First-principles data

Q: What does RPBE//r2SCAN+rVV10 give for the reaction SiH3CH3(g) → SiH2CH3* + H* (dissociative adsorption) at the two atoms of one dimer (bare Si and bare Si) on bare Si0.5Ge0.5(001)-2×1 surface, epitaxially strained to silicon (−2.0%) (in-plane supercell area 2.36 nm²) (remark: r2SCAN+rVV10 missed its lab check on barriers; one random arrangement of the alloy)?
A: The transition-state energy relative to the adsorbed state is 0.38 eV, the transition state energy with respect to the isolated reactants is 0.42 eV, the reverse barrier height E_b,rev is 1.90 eV and the overall kinetic barrier (largest cumulative energy climb between any state and a later one) is 0.42 eV.

Q: What does rev-vdW-DF2//r2SCAN+rVV10 give for the reaction O-H* + Hf(OtBu)4 → O-Hf(OtBu)3* + tBuOH (Hf(OtBu)4 = tetrakis(tert-butoxo)hafnium) at a full inhibitor layer of acetylacetone (enol) (bound by Hacac + OH* → C5H7O2* + H2O; 3.3 per nm²), less one molecule per cell, on a-HfO2 (6.7 OH/nm²) (in-plane cell area 1.19 nm²) (remark: not checked against measurements; a surface atom is drawn up, over an unknown barrier; an unconfirmed saddle; crowded by its periodic images; one patch of a glass that a learned potential made)?
A: The ΔE‡ (from the adsorbed state) is 1.98 eV.

Q: What does optB88-vdW//r2SCAN+rVV10 give for the reaction MoCl5 → MoCl4* + Cl* at a full inhibitor layer of bis(dimethylamino)dimethylsilane (bound by SiMe2(NMe2)2 + 2 H* → SiC4H13N* + C2H7N; 2.0 per nm²) on a-WO3 surface (4.1 OH nm⁻²) representing the native oxide of tungsten (in-plane cell area 1.46 nm²) (remark: not checked against measurements; from a constrained structure, not a true saddle; one patch of a glass that a learned potential made; the reference layer relaxed to a lower form)?
A: The ΔE‡ (from the adsorbed state) is 0.52 eV.

Q: What does ωB97M-V//r2SCAN+rVV10 give for the reaction WF5* + H2 → WHF4* + HF on methyl-functionalized amorphous SiO2 representing SiOCH (Si-CH3 density 2.8 nm⁻², OH density 1.4 nm⁻²) after the surface reaction O-H* + WF6 → O-WF5* + HF (in-plane cell area 1.45 nm²) (remark: not checked against measurements; one patch of a glass that a learned potential made; the slab may have a lower form)?
A: The ΔE‡ (from the adsorbed state) is 1.85 eV, the TS energy relative to separated reactants is 1.75 eV, the ΔE_rxn (separated reactants → adsorbed products) is 1.10 eV, the reaction energy including product desorption, relative to the separated reactants is 1.43 eV and the gaseous product desorption energy is 0.33 eV.

Q: What does r2SCAN+rVV10 give for the reaction O-H* + AsH3 → O-AsH2* + H2 on a-Al2O3 (7.2 OH/nm²) (in-plane cell area 1.11 nm²) (remark: this method missed its lab check on barriers; a lower path may exist; one patch of a glass that a learned potential made; the slab has a lower form)?
A: The ΔE‡ (from the adsorbed state) is 1.98 eV and the TS energy relative to separated reactants is 1.57 eV.

Q: What does rev-vdW-DF2//r2SCAN+rVV10 give for the reaction Ru(acac)2(CO)2 → C12H13O6Ru* + H* (by C-H scission; Ru(acac)2(CO)2 = bis(acetylacetonato)dicarbonylruthenium) on W (110), bare (in-plane cell area 1.48 nm²) (remark: r2SCAN+rVV10 missed its lab check on barriers; a lower path may exist; crowded by its periodic images; the adsorbed molecule has a nearly broken bond)?
A: The ΔE‡ (from the adsorbed state) is 1.52 eV.

Task: estimate the r2SCAN+rVV10 result for the reaction In (adatom) + Ga (top layer) → In (top layer) + Ga (adatom) (an adatom's exchange into the top layer) on clean GaAs(110) (1.35 nm² cell) (remark: not checked against measurements).
Answer: forward activation energy 1.50 eV and reverse barrier height E_b,rev 1.01 eV

Q: What does HSE06-D3(BJ)//r2SCAN+rVV10 give for the etch step (*Si)2(*SiH)SiH + H2O(g) + H2O(g) → (*Si)2(*SiH)Si(OH) + H2(g) + H2O(g) (H2O replacing H, with a second H2O as the proton's relay) on Si(100) 2×1 with both atoms of every dimer bearing one H (1.18 nm² slab cell) (remark: r2SCAN+rVV10 missed its lab check on barriers)?
A: The ΔE‡ relative to the adsorbed state is 1.29 eV, the TS energy relative to separated reactants is 0.70 eV, the reverse barrier from the adsorbed products is 1.64 eV and the E_a,overall (largest rise from any state to a later one, incl. desorption) is 1.29 eV.